crystal; system; functional; remark; result
initially bare tetragonal SrTiO3(001), SrO-ended, after replacing 0.8 O per nm² by S; in-plane supercell area: 1.21 nm2; HSE06//r2SCAN+rVV10; -; E_vac(modified) − E_vac(unmodified), each relative to the potential deep in the slab 0.73 eV
the reaction N2O* → N2* + O* on Ru(0001) precovered with 1.3 PhEt per nm²; 1.59 nm² cell, PhEt: ethylbenzene; RPBE//rev-vdW-DF2; -; "forward barrier Ea,fwd, referenced to the adsorbed reactant 0.34 eV; activation energy of the reverse reaction from the separately adsorbed products 3.21 eV; saddle-point energy with respect to the gaseous reactant -0.01 eV"
bare Co(0001) slab; "C atom (in CH3; bonded to 3 H, and to 3 Co of the surface) of reacted SiMe3(NHSiMe3) (split into C5H16NSi2 (on Co) and CH3 (on Co)), adsorption density 0.68 nm⁻²"; PBEsol ΔSCF on r2SCAN+rVV10 geometries; "not checked against measurements; other products may be lower"; core-level C 1s binding-energy shift (relative to C bonded to 3 H and Si in gaseous SiMe3(NHSiMe3), after adding the adsorbate-free surface's work function) -0.56 eV
subsurface interstitial B under the Sc-terminated ScSi(010) surface; axes c < a < b, 1.7 B atoms/nm², most stable site 2.15 to 4.3 Å deep; RPBE on rescaled rev-vdW-DF2 geometries; the same calculation in rev-vdW-DF2 missed its lab check on pure metals; "B absorption energy E_abs referenced to gas-phase BH₃ − 3/2 H₂ (negative values are exothermic) 0.55 eV; relative energy (on-surface boron taken as zero) -0.22 eV"